Computed values

When As2O3 (P21/c) is measured, the formation enthalpy is -654.8 kJ/mol (monoclinic (claudetite), 298 K). At the PBE+D3(BJ) level, claudetite (As2O3) (space group P21/c) shows an E_f of -1.13 eV atom⁻¹.